The etch step NF3(g) → 2 F (each on 1 Al) + NF (on 2 Al and 2 O), with the surface's Al-O formed, and Al-O parted (NF3 breaking its N-F bond) on unpassivated surface of amorphous Al₂O₃ (simulation box with 1.11 nm² in-plane area) was studied in transition-state theory on rev-vdW-DF2//r²SCAN+rVV10 (remark: not checked against measurements; one patch of a glass that a learned potential made), where its log10 of the elementary-step rate per free surface site in s⁻¹ from the gas at p = 1 Torr and T = 250 °C equals 4.1 and its log10 of the elementary-step rate per free surface site in s⁻¹ from the gas at p = 1 Torr and T = 600 °C equals 3.3. Within r²SCAN+rVV10//rev-vdW-DF2, the elementary step SiH₃Cl* → SiH₃* + Cl* on the Ni/Si-terminated NiSi(111) surface precovered by 1.9 Me-amd nm⁻² (1.54 nm² cell, Me-amd: N,N'-dimethylacetamidinate) (remark: the same calculation in rev-vdW-DF2 missed its lab check on clean surfaces' barriers; an adsorbed state may be short-lived; the saddle has no imaginary mode on a rigid slab; the layer rearranges into a higher form than its reference, and a lower one may exist; the search may have missed a lower arrangement of the layer; a lower path, on which other bonds change too, may exist; the barrier may be too low, as DFT didn't follow the whole path; getting through the layer probably has a higher barrier) is found to have a forward activation barrier from the adsorbed reactant of 0.39 eV. the gas-phase proton-transfer reaction IrCl₃ + N₂H₄ → Ir(NH₂NH)Cl₂ + HCl was studied in ωB97X-D3(BJ), where its d(Ir–N) of the new bond in the first product equals 1.97 Å, its BO_Mayer(Ir–N) of the new bond in product 1 equals 1.53, its q_Hirshfeld(Ir) in product 1 equals 0.21 e, its H-Cl bond length in the second product (bond formed by the reaction) equals 1.28 Å and its Mayer bond index for the H-Cl bond formed in the second product equals 0.99. An In atom (bonded to 5 O at 2.05 to 2.25 Å; 2.4 Å from the defect's centre; 4.4 Å into the amorphous In3GaZn2O8 from the interface) at interstitial H (charge +1; 6.2 Å into the amorphous In3GaZn2O8 from the interface) in a stack of amorphous HfO2 on amorphous In3GaZn2O8 was studied in HSE06 ΔSCF (remark: atoms' shifts narrowly missed their lab check; one small model of the interface), where its In 3d binding energy shift relative to the average inside the defect-free amorphous In₃GaZn₂O₈ equals 0.49 eV. Interstitial fluorine (Fᵢ) diffusion in cubic niobium metal (Im3̄m, #229) (highest saddle point along the three-dimensional migration path, F with 4 Nb in its first coordination shell) was studied in r2SCAN meta-GGA (remark: rough, from a coarse k-mesh), where its relaxation volume ΔV_rel equals 12.5 Å3. a near-interface Si dangling bond backed by three O, SiO₂ on Si₀.₇₅Ge₀.₂₅(110) strained to Si (4.3 Å into the amorphous SiO2 from interface 2, total charge 0, reaction: Si• + HCl → Si-Cl + H) was studied in HISS (remark: one path at one site in one model; an end point may not be fully relaxed; a higher saddle may be missing; not checked against measurements), where its ΔE‡ (forward) equals 0.93 eV and its barrier height for the reverse reaction equals 1.87 eV. C_Si–Ti_Si in β-trisilicon tetranitride (charge -3, spin 1/2, about C1 symmetry, nucleus: Ti with 4 N at 1.91 to 2.07 Å, part of the defect and with the most spin) was studied in PBEsol on HSE06 geometries (remark: transition-metal guests' couplings missed their lab check; much of the isotropic part may be the PAW potential's error; the orbital term is left out, and may be large), where its isotropic part of the ⁴⁷Ti hyperfine tensor equals 34.3 MHz. An O atom (bonded to 2 In and 1 Ga at 1.87 to 2.16 Å) in a-InGaZnO (In:Ga:Zn = 1:1:2) (pristine structure from quench run 8) was studied in r2SCAN meta-GGA (remark: such values missed their lab check; a learned potential made the glass), where its oxygen-17 quadrupolar coupling C_Q equals 5.15 MHz and its electric field gradient asymmetry parameter equals 0.49. Within DD-r²SCAN, a Cr_Hf center in ordered Hf₀.₅Zr₀.₅O₂ (Pc, #7) (net magnetization 1 μB (q = +1), 2 μB (q = 0)) is found to have a ΔQ (+1/0) of 3.15 amu^½ Å and a largest atomic displacement between the +1 and 0 charge states of 0.30 Å. Within r²SCAN+rVV10, the band of the O-H stretch of weakly hydrogen-bonded OH bonded to Si (the higher in wavenumber of 2 such; 2 modes per cell) at the reacting site before the step O-H* + SiMe3(NC4H8) → O-SiMe2(NC4H8)* + CH4 on α-cristobalite SiO₂(101) surface with 4.9 single silanol groups per nm² (computational cell 1.6 nm² in area) is found to have an average length of the stretching bonds of 0.964 Å, a Cartesian interatomic force constant along the bond of 48.9 eV/Å² and a H···O hydrogen-bond length of 2.55 Å. The etch reaction CuCl(s) + SMe2(g) → CuCl(SMe2)(g) of CuCl bulk (F-43m) was studied in ωB97M-V//r²SCAN+rVV10 (remark: only r2SCAN+rVV10 has a lab check's verdict), where its overall reaction energy per atom removed equals 0.62 eV. Within RPBE//rev-vdW-DF2, H loss from SiH₄* to give SiH₃* and H* on the Si-terminated (111) facet of CoSi₂ already carrying 5.4 Co adatoms per nm² (slab area 1.12 × 10⁻¹⁴ cm² per cell) (remark: an adsorbed state may be short-lived; it may split as it lands; no saddle was found on the path) is found to have an energy of the highest point on the proposed path relative to the adsorbed reactant of 0.08 eV. Within PBEsol ΔSCF on r²SCAN+rVV10 geometries, an O atom (bonded to C, and to 2 W of the surface) of intact adsorbed CF3COOH on W(110) (clean surface) (surface coverage 0.88 nm⁻²) (remark: its lab check passed, but had no case like this) is found to have an O 1s core-level binding energy (CLBE, Fermi-level reference, aligned to one measured peak) of 531.93 eV. Within rev-vdW-DF2, the reaction Ir(CH2CH)(C2H4)(acac)* → Ir(CH2CH)(C2H4)* + acac* on Ir(100) (acac: acetylacetonate) (remark: the saddle has no imaginary mode on a rigid slab; the barrier may be too low, as DFT didn't follow the whole path) is found to have a breaking Ir-O bond distance at the TS of 2.43 Å, a net adsorbate charge at the transition state from Bader analysis of -0.52 e and a zero-point energy contribution to the forward activation barrier of 0.04 eV. Within rev-vdW-DF2, O adatom on Mo(321) precovered with 10.8 F atoms per nm² (slab area 1.11 × 10⁻¹⁴ cm² per cell) is found to have a net Bader charge of the adsorbate of -1.03 e, a ΔWF on adsorption of 0.27 eV and an upper end of the adsorbate's harmonic vibrational spectrum of 533 cm-1. Within ωB97M-V//ωB97X-D3(BJ), the gas-phase dissociative ionization e⁻ + SiF2(SMe) → SiF2 + SMe⁺ (rearranged) + 2 e⁻ (remark: not checked against measurements) is found to have a thermochemical reaction threshold ΔE(0 K) of 9.31 eV. An O atom (neighbours In at 2.15 Å (which has 6 O), In at 2.20 Å (5 O), In at 2.25 Å (6 O), In at 2.28 Å (6 O)) in amorphous In₂O₃ (no defects, quench #6, broadening = 1 eV, energy calibrated to expt. ZnO peak) was studied in r²SCAN with half a core hole (remark: not checked against measurements; a learned potential made the glass), where its cross section at the 1st of 4 maxima in the O K-edge NEXAFS spectrum equals 1.32 Mb, its oxygen K-edge photoabsorption cross section at peak 2 of 4 equals 0.69 Mb, its absolute height of the 3rd of 4 oxygen K-edge absorption peaks equals 0.82 Mb and its O K-edge NEXAFS peak height (absolute cross section, 4th of 4 peaks) equals 0.58 Mb. Within r²SCAN with half a core hole, an O atom (neighbours Ga at 1.87 Å (which has 4 O), Zn at 1.97 Å (4 O), Zn at 2.00 Å (4 O), In at 2.20 Å (6 O)) in amorphous InGaZnO₄ quenched at 3 K/ps (no defects, quench #7, broadening = 1 eV, energy calibrated to expt. ZnO peak) (remark: such values missed their lab check; a learned potential made the glass) is found to have an oxygen K-edge photoabsorption onset (defined by σ reaching 0.25 Mb) of 532.94 eV, an intensity-weighted mean energy of the O K-edge absorption (528–548 eV) of 538.99 eV, an O K-edge XANES peak energy (peak 1 of 3) of 535.1 eV, an O K-edge absorption peak energy (2nd of 3 peaks) of 538.8 eV and an energy of the 3rd of 3 peaks in the O K-edge XAS spectrum of 545.0 eV. An ordered monolayer of the alkyne C20H38 (R-C≡CH → RCC* + ½ H2, R = octadecyl) on unmodified rhodium (111) (molecular coverage 4.02 nm⁻², 1 per periodic cell) was studied in optB88-vdW on rev-vdW-DF2 geometries (remark: not checked against measurements), where its average reaction energy per adsorbate (uncoated surface and gas as reference, negative = favourable) equals -4.00 eV. a •N≡Ga3 dangling bond with an added F, near the interface of HfO₂ on GaN(0001) (1.2 Å deep in GaN, interface 2, N-face (0001̄) GaN/HfO₂) was studied in HSE06 hybrid DFT (remark: one site in one model; the passivant also bonds to other atoms), where its spin-only total magnetic moment of the supercell, charge state 0 equals 0.00 μB, its nearest-neighbour distance of the F atom (F–N), q = 0 equals 1.474 Å and its q_IAO(F), charge state 0 equals -0.22 e. The band of the Ge-Si stretch of SiH2 bonded to Cl and Ge (one mode per cell) at the reacting site before the step SiH2Cl* → SiH* + HCl(g) (at two bonded surface atoms (Ge-SiH2Cl and Ge-H)) on Si(110) slab with H atoms on the remaining surface sites (computational cell 1.3 nm² in area) was studied in DFT (PBEsol) (remark: less sure, as it couples to atoms that were held), where its harmonic vibrational wavenumber ν̃ equals 329 cm-1. the reaction Ni(EtCp)2* → Ni(cyclo[C(CHCH3)CHCHCHCH])(EtCp)* + H* on Al/Ni-terminated NiAl(110) precovered with 2.4 (EtCp) per nm² (slab area 1.64 × 10⁻¹⁴ cm² per cell) was studied in RPBE//rev-vdW-DF2 (remark: the barrier may be too high, as the path starts above the reactants' lowest state; the layer rearranges into a higher form than its reference, and a lower one may exist; the search may have missed a lower arrangement of the layer; the reactant is unbound in this method, so this means little), where its forward activation barrier from the adsorbed reactant equals 2.73 eV. Within HSE06 on r²SCAN geometries, a Zn atom (with a share of the trapped electrons; neighbours O at 1.99, 2.05 and 2.11 Å; nearest metal Ga at 2.41 Å; 4.47 Å from the defect) at an O vacancy holding one H (charge -1; as H on metal; the missing O was bonded to 1 Ga and 3 Zn; nearest metals Ga at 1.8 Å, Zn at 2.0 Å, Zn at 2.0 Å, Zn at 2.6 Å and In at 3.3 Å) in a-InGaZnO (In:Ga:Zn = 1:3:6) (remark: such values missed their lab check; a learned potential made the glass; it may ionize in a larger cell; metals trap two of the electrons, and in HSE06 such forms are almost never as stable as charge +1) is found to have a QCC C_Q for Zn-67 of 30.9 MHz and an electric field gradient asymmetry parameter of 0.41. O out-diffusion at Si-terminated ZrSi₂(021) (axes c < a < b, 1.6 O atoms/nm², from the most stable site within 2.58 Å below the surface to the most stable surface site) was studied in RPBE on rescaled rev-vdW-DF2 geometries (remark: not checked against measurements; a lower route may have been missed), where its overall barrier height excluding zero-point energy equals 0.88 eV.